Calculated properties

| Formula | System | Functional | Remark | Result |
|---|---|---|---|---|
| the gas-phase reaction PdCl2(cod) → PdCl(cod) + Cl | cod: 1,5-cyclooctadiene | a collision-limit estimate on CCSD(T)//PBE0-D3(BJ) | not checked against measurements | log10 of an upper bound on the high-pressure rate constant in s⁻¹ (200 °C) -13.7; log10 of an upper bound on the high-pressure rate constant in s⁻¹ (300 °C) -8.2; log10 of an upper bound on the high-pressure rate constant in s⁻¹ (400 °C) -4.3 |
| gas-phase reaction Hf(tBu)4 → Hf(tBu)3 + tBu | - | a collision-limit estimate on PBE0-D3(BJ) | not checked against measurements; the functionals disagree widely | log10 of an upper bound on the high-pressure rate constant in s⁻¹ (200 °C) -8.3; log10 of an upper bound on the high-pressure rate constant in s⁻¹ (300 °C) -3.1; log10 of an upper bound on the high-pressure rate constant in s⁻¹ (400 °C) 0.5 |
| gas-phase reaction SnMe3(NCO) → SnMe3 + NCO | - | a collision-limit estimate on r2SCAN-D4//PBE0-D3(BJ) | not checked against measurements | log10 of an upper bound on the high-pressure rate constant in s⁻¹ (200 °C) -25.3; log10 of an upper bound on the high-pressure rate constant in s⁻¹ (300 °C) -17.7; log10 of an upper bound on the high-pressure rate constant in s⁻¹ (400 °C) -12.4 |
| gas-phase reaction Ru(CO)4(PH3) → Ru(CO)4 + PH3 | - | a collision-limit estimate on r2SCAN-D4//PBE0-D3(BJ) | not checked against measurements | log10 of an upper bound on the high-pressure rate constant in s⁻¹ (200 °C) 3.5; log10 of an upper bound on the high-pressure rate constant in s⁻¹ (300 °C) 6.0; log10 of an upper bound on the high-pressure rate constant in s⁻¹ (400 °C) 7.7 |
| gas-phase reaction LaCl3(NCMe) → LaCl3 + MeCN | NCMe: acetonitrile | a collision-limit estimate on ωB97M-V//PBE0-D3(BJ) | not checked against measurements | log10 of an upper bound on the high-pressure rate constant in s⁻¹ (200 °C) 4.9; log10 of an upper bound on the high-pressure rate constant in s⁻¹ (300 °C) 7.0; log10 of an upper bound on the high-pressure rate constant in s⁻¹ (400 °C) 8.5 |
| gas-phase reaction YCp2(OEt) → YCp2 + OEt | - | a collision-limit estimate on PBE0-D3(BJ) | not checked against measurements | log10 of an upper bound on the high-pressure rate constant in s⁻¹ (200 °C) -30.9; log10 of an upper bound on the high-pressure rate constant in s⁻¹ (300 °C) -22.1; log10 of an upper bound on the high-pressure rate constant in s⁻¹ (400 °C) -15.8 |
| gas-phase reaction SnMe3(SiH3) → SnMe3 + SiH3 | - | a collision-limit estimate on CCSD(T)//PBE0-D3(BJ) | not checked against measurements | log10 of an upper bound on the high-pressure rate constant in s⁻¹ (200 °C) -12.7; log10 of an upper bound on the high-pressure rate constant in s⁻¹ (300 °C) -7.3; log10 of an upper bound on the high-pressure rate constant in s⁻¹ (400 °C) -3.5 |
| gas-phase reaction GaCl2(OH) → GaCl2 + OH | - | a collision-limit estimate on r2SCAN-D4//PBE0-D3(BJ) | not checked against measurements | log10 of an upper bound on the high-pressure rate constant in s⁻¹ (200 °C) -26.3; log10 of an upper bound on the high-pressure rate constant in s⁻¹ (300 °C) -18.6; log10 of an upper bound on the high-pressure rate constant in s⁻¹ (400 °C) -13.2 |
| the gas-phase reaction [BH2(NEtMe)]2 → 2 BH2(NEtMe) | - | a collision-limit estimate on PBE0-D3(BJ) | not checked against measurements | log10 of an upper bound on the high-pressure rate constant in s⁻¹ (200 °C) 11.5 |
| gas-phase reaction BCl2(dmp) → BCl2 + dmp | dmp: 3-dimethylaminopropyl | a collision-limit estimate on PBE0-D3(BJ) | not checked against measurements | log10 of an upper bound on the high-pressure rate constant in s⁻¹ (200 °C) -34.8; log10 of an upper bound on the high-pressure rate constant in s⁻¹ (300 °C) -25.0; log10 of an upper bound on the high-pressure rate constant in s⁻¹ (400 °C) -18.0 |
| gas-phase reaction SbH2(SH) → SbH2 + SH | - | a collision-limit estimate on r2SCAN-D4//PBE0-D3(BJ) | not checked against measurements | log10 of an upper bound on the high-pressure rate constant in s⁻¹ (200 °C) -9.8; log10 of an upper bound on the high-pressure rate constant in s⁻¹ (300 °C) -5.2; log10 of an upper bound on the high-pressure rate constant in s⁻¹ (400 °C) -1.9 |
| gas-phase reaction MoCl5(OEt) → MoCl5 + OEt | - | a collision-limit estimate on CCSD(T)//PBE0-D3(BJ) | not checked against measurements | log10 of an upper bound on the high-pressure rate constant in s⁻¹ (200 °C) -2.2; log10 of an upper bound on the high-pressure rate constant in s⁻¹ (300 °C) 1.7; log10 of an upper bound on the high-pressure rate constant in s⁻¹ (400 °C) 4.4 |
| gas-phase reaction ReCp(CO)2(OH2) → ReCp(CO)2 + H2O | - | a collision-limit estimate on PBE0-D3(BJ) | not checked against measurements | log10 of an upper bound on the high-pressure rate constant in s⁻¹ (200 °C) 6.7; log10 of an upper bound on the high-pressure rate constant in s⁻¹ (300 °C) 8.5; log10 of an upper bound on the high-pressure rate constant in s⁻¹ (400 °C) 9.8 |
| gas-phase reaction [InH2(vinyl)]2 → 2 InH2(vinyl) | - | a collision-limit estimate on PBE0-D3(BJ) | not checked against measurements | log10 of an upper bound on the high-pressure rate constant in s⁻¹ (200 °C) 9.1; log10 of an upper bound on the high-pressure rate constant in s⁻¹ (300 °C) 10.9; log10 of an upper bound on the high-pressure rate constant in s⁻¹ (400 °C) 12.1 |
| gas-phase reaction Sc(dmap)3 → Sc(dmap)2 + dmap | dmap: 1-dimethylamino-2-propoxo | a collision-limit estimate on r2SCAN-D4//PBE0-D3(BJ) | not checked against measurements; the functionals disagree widely | log10 of an upper bound on the high-pressure rate constant in s⁻¹ (200 °C) -29.5; log10 of an upper bound on the high-pressure rate constant in s⁻¹ (300 °C) -20.5; log10 of an upper bound on the high-pressure rate constant in s⁻¹ (400 °C) -14.2 |
| the gas-phase reaction Al(OMe)3 → Al(OMe)2 + OMe | - | a collision-limit estimate on PBE0-D3(BJ) | not checked against measurements | log10 of an upper bound on the high-pressure rate constant in s⁻¹ (200 °C) -29.7; log10 of an upper bound on the high-pressure rate constant in s⁻¹ (300 °C) -21.1; log10 of an upper bound on the high-pressure rate constant in s⁻¹ (400 °C) -15.1 |
| gas-phase reaction SnCl3(NMe2) → SnCl3 + NMe2 | - | a collision-limit estimate on PBE0-D3(BJ) | not checked against measurements | log10 of an upper bound on the high-pressure rate constant in s⁻¹ (200 °C) -5.6; log10 of an upper bound on the high-pressure rate constant in s⁻¹ (300 °C) -1.3; log10 of an upper bound on the high-pressure rate constant in s⁻¹ (400 °C) 1.8 |
| gas-phase reaction ZnMe2(NHMe2) → ZnMe2 + HNMe2 | - | a collision-limit estimate on ωB97M-V//PBE0-D3(BJ) | not checked against measurements | log10 of an upper bound on the high-pressure rate constant in s⁻¹ (200 °C) 12.8 |
| gas-phase reaction GaCl3(PMe3) → GaCl3 + PMe3 | - | a collision-limit estimate on CCSD(T)//PBE0-D3(BJ) | not checked against measurements | log10 of an upper bound on the high-pressure rate constant in s⁻¹ (200 °C) 2.2; log10 of an upper bound on the high-pressure rate constant in s⁻¹ (300 °C) 5.0; log10 of an upper bound on the high-pressure rate constant in s⁻¹ (400 °C) 7.0 |
| gas-phase reaction CCl2 → CCl + Cl | - | a collision-limit estimate on r2SCAN-D4//PBE0-D3(BJ) | not checked against measurements | log10 of an upper bound on the high-pressure rate constant in s⁻¹ (200 °C) -19.8; log10 of an upper bound on the high-pressure rate constant in s⁻¹ (300 °C) -13.5; log10 of an upper bound on the high-pressure rate constant in s⁻¹ (400 °C) -9.1 |
| gas-phase reaction WOF4(PMe3) → WOF4 + PMe3 | - | a collision-limit estimate on r2SCAN-D4//PBE0-D3(BJ) | not checked against measurements | log10 of an upper bound on the high-pressure rate constant in s⁻¹ (200 °C) 7.1; log10 of an upper bound on the high-pressure rate constant in s⁻¹ (300 °C) 8.9; log10 of an upper bound on the high-pressure rate constant in s⁻¹ (400 °C) 10.1 |
| gas-phase reaction Ti(C5Me5)Br3 → Ti(C5Me5)Br2 + Br | - | a collision-limit estimate on ωB97M-V//PBE0-D3(BJ) | not checked against measurements; the functionals disagree widely | log10 of an upper bound on the high-pressure rate constant in s⁻¹ (200 °C) -12.8; log10 of an upper bound on the high-pressure rate constant in s⁻¹ (300 °C) -7.6; log10 of an upper bound on the high-pressure rate constant in s⁻¹ (400 °C) -4.0 |
| gas-phase reaction Si(NMe2)3(OtBu) → Si(NMe2)3 + OtBu | - | a collision-limit estimate on CCSD(T)//PBE0-D3(BJ) | not checked against measurements | log10 of an upper bound on the high-pressure rate constant in s⁻¹ (200 °C) -35.7; log10 of an upper bound on the high-pressure rate constant in s⁻¹ (300 °C) -25.8; log10 of an upper bound on the high-pressure rate constant in s⁻¹ (400 °C) -18.8 |
| gas-phase reaction Hf(nPr)Cl3 → HfCl3 + nPr | - | a collision-limit estimate on r2SCAN-D4//PBE0-D3(BJ) | not checked against measurements | log10 of an upper bound on the high-pressure rate constant in s⁻¹ (200 °C) -12.2; log10 of an upper bound on the high-pressure rate constant in s⁻¹ (300 °C) -6.7; log10 of an upper bound on the high-pressure rate constant in s⁻¹ (400 °C) -2.8 |
| the gas-phase reaction Ni(triaz)2 → Ni(triaz) + triaz | triaz: 1,3-diisopropyltriazenido | a collision-limit estimate on ωB97M(2)//PBE0-D3(BJ) | not checked against measurements; a ground state's spin is unsure | log10 of an upper bound on the high-pressure rate constant in s⁻¹ (200 °C) -18.8; log10 of an upper bound on the high-pressure rate constant in s⁻¹ (300 °C) -11.7; log10 of an upper bound on the high-pressure rate constant in s⁻¹ (400 °C) -6.7 |
| gas-phase reaction WCl5(PMe3) → WCl5 + PMe3 | - | a collision-limit estimate on ωB97M-V//PBE0-D3(BJ) | not checked against measurements; spin-orbit coupling is treated only roughly | log10 of an upper bound on the high-pressure rate constant in s⁻¹ (200 °C) 2.4; log10 of an upper bound on the high-pressure rate constant in s⁻¹ (300 °C) 5.2; log10 of an upper bound on the high-pressure rate constant in s⁻¹ (400 °C) 7.1 |
| gas-phase reaction MgCl(SMe) → MgCl + SMe | - | a collision-limit estimate on ωB97M(2)//PBE0-D3(BJ) | not checked against measurements | log10 of an upper bound on the high-pressure rate constant in s⁻¹ (200 °C) -15.5; log10 of an upper bound on the high-pressure rate constant in s⁻¹ (300 °C) -9.8; log10 of an upper bound on the high-pressure rate constant in s⁻¹ (400 °C) -5.8 |
| the gas-phase reaction TaCl4(OiPr) → TaCl3(OiPr) + Cl | - | a collision-limit estimate on PBE0-D3(BJ) | not checked against measurements | log10 of an upper bound on the high-pressure rate constant in s⁻¹ (200 °C) -24.2; log10 of an upper bound on the high-pressure rate constant in s⁻¹ (300 °C) -16.9; log10 of an upper bound on the high-pressure rate constant in s⁻¹ (400 °C) -11.8 |
| gas-phase reaction Al(NMe2)2 → Al(NMe2) + NMe2 | - | a collision-limit estimate on ωB97M-V//PBE0-D3(BJ) | not checked against measurements | log10 of an upper bound on the high-pressure rate constant in s⁻¹ (200 °C) -0.8; log10 of an upper bound on the high-pressure rate constant in s⁻¹ (300 °C) 2.6; log10 of an upper bound on the high-pressure rate constant in s⁻¹ (400 °C) 5.0 |
| gas-phase reaction P(nPr)Cl2 → PCl2 + nPr | - | a collision-limit estimate on r2SCAN-D4//PBE0-D3(BJ) | not checked against measurements | log10 of an upper bound on the high-pressure rate constant in s⁻¹ (200 °C) -8.6; log10 of an upper bound on the high-pressure rate constant in s⁻¹ (300 °C) -3.7; log10 of an upper bound on the high-pressure rate constant in s⁻¹ (400 °C) -0.2 |
| gas-phase reaction YCl2(NEt2) → YCl2 + NEt2 | - | a collision-limit estimate on r2SCAN-D4//PBE0-D3(BJ) | not checked against measurements | log10 of an upper bound on the high-pressure rate constant in s⁻¹ (200 °C) -19.4; log10 of an upper bound on the high-pressure rate constant in s⁻¹ (300 °C) -12.7; log10 of an upper bound on the high-pressure rate constant in s⁻¹ (400 °C) -7.9 |
| gas-phase reaction SnMe3(OiPr) → SnMe3 + OiPr | - | a collision-limit estimate on PBE0-D3(BJ) | not checked against measurements | log10 of an upper bound on the high-pressure rate constant in s⁻¹ (200 °C) -17.4; log10 of an upper bound on the high-pressure rate constant in s⁻¹ (300 °C) -11.0; log10 of an upper bound on the high-pressure rate constant in s⁻¹ (400 °C) -6.5 |